compound, space group, case, method, remark, result
ordered SnS0.5Se0.5, #166, "(11-20) surface plane, 4.2 Å slab", DFT (PBE), -, mean nearest-neighbor separation 2.681 Å; slab thickness d between the centres of the outermost atoms 2.088 Å; min. internuclear distance 2.646 Å
K2PtCl6-type Rb2WCl6, -, "neutral Rb vacancy, 36-atom simulation cell, with respect to the elemental phases", DFT (PBEsol), -, defect formation enthalpy ΔH_f 2.74 eV
LuInScAlO6, R3, -, MACE-MPA-0 (machine-learned potential), -, volume 11.7 Å³ per atom
Al4PAsSb2, R3m, -, DFT (PBE), without LO-TO splitting, highest phonon wavenumber at q = 0 (without LO–TO splitting) 408 cm-1